Simulation summary

Calculations on the (100) face of Sc2YSb3 (I4/mmm, #139) (8.4 Å thick film) with r2SCAN yield a mean distance to the nearest neighbour of 2.918 Å, a distance between the film's outermost nuclei of 6.785 Å and a shortest distance between two atoms of 2.834 Å.